Calculations on an In atom (neighbours O at 2.11, 2.12, 2.12, 2.22 and 2.24 Å; nearest metal Ga at 3.35 Å; 4.34 Å from the defect) at an O vacancy (charge +1; the missing O was bonded to 1 In, 1 Ga and 2 Zn; nearest metals In at 1.9 Å, Zn at 2.3 Å, Zn at 2.4 Å, Ga at 2.7 Å and Zn at 3.6 Å) in low-density a-InGaZnO4 model with ρ = 5.24 g·cm⁻³ with HSE06 on r2SCAN geometries (remark: not checked against measurements; a learned potential made the glass; this method's Ga and In couplings were 30 to 70% too small in two measured radicals; the isotropic part lacks core polarization; this form is never the stable one in HSE06) yield a Fermi contact term for ¹¹⁵In of 66.4 MHz, an A_min(¹¹⁵In) (hyperfine principal value of smallest magnitude) of 65.8 MHz, a ¹¹⁵In A-tensor principal value (middle by absolute value) of 66.0 MHz and a principal hyperfine parameter Aii of ¹¹⁵In (largest in magnitude) of 67.4 MHz.